DFT results

Crystal; System; Functional; Remark; log10 of the equilibrium site occupancy (fraction of sites) by the intact molecule at 400 °C, neglecting reactions
OH-terminated amorphous SiO₂ (4.1 OH nm⁻²); "MoCl5 adsorbed on a full inhibitor layer of HCOOH (bound by HCOOH + OH* → CHO2* + H2O; 4.1 per nm²), less one molecule per cell,, 1.45 nm² cell, gas at 10 Pa"; transition-state theory on r²SCAN+rVV10; "not checked against measurements; one patch of a glass that a learned potential made; the slab has a lower form; with estimated vibrations"; -6.7